Formula & Space group & System & experiment & Functional & Remark & Result \\
\hline
GdPt3 & Pm-3m & - & - & DFT-PBEsol & - & B_0 195 GPa \\
NaBiHf2O6 & P4mm, tetragonal & - & - & DFT-PBE & doubtful & avg. 1NN shell distance (Hf site) 1.962 angstrom \\
SnO2 & Fd-3m & - & SnO2 (P42/mnm): band gap = 3.64 eV & WC & - & calculated E_g 1.5 eV \\
Sn2Si4C3Ge3 & P3m1, trigonal & at 1 GPa & - & rev-vdW-DF2 & - & relative change in volume ΔV/V_0 -1.376 % \\
Fe2CoNi & P4/mmm, tetragonal & -1% biaxial strain in the (001) plane & - & DFT-PBEsol & - & lattice strain perpendicular to the (001) planes 1.694 % \\
Ag2InGaS4 & I-4 & at 4 GPa & - & DFT-PBE & - & relative change in volume ΔV/V_0 -5.935 % \\
MgZnW2O8 & P2, monoclinic & - & - & CHGNet 0.3.0 (machine-learned potential) & - & cell volume per atom 12 Å^3/atom \\
SnGe & Pmm2 & -1% uniaxial strain along [010] & - & GFN1-xTB (tight binding) & - & elastic strain energy 0.406 meV atom⁻¹; uniaxial normal stress (compression negative) -0.546 GPa \\
PdPtAl4 & R-3m, rhombohedral & at 7.5 GPa & - & DFT-PBE & - & DOS within ~0.2 eV of E_F 0.388 states/eV per atom \\
ordered W0.5Mo0.5Se2 & Pmmn, orthorhombic & -4.5% uniaxial strain along [001], other dimensions held & - & GFN1-xTB (tight binding) & - & elastic strain energy 20.79 meV atom⁻¹; uniaxial normal stress (compression negative) -8.144 GPa \\
ordered Hf0.25Ti0.75O2 & P2/m, monoclinic & -0.5% biaxial strain in the (100) plane & - & PBE+U & - & hole effective mass (harmonic mean over directions) 2.037 mₑ \\
β-yttrium disilicate & C2/m, monoclinic & +1.5% biaxial strain in the (100) plane, other dimensions held & - & PET-OMat-S (machine-learned potential) & - & elastic strain energy 5.322 meV atom⁻¹; average in-plane stress (tensile positive) 4.147 GPa \\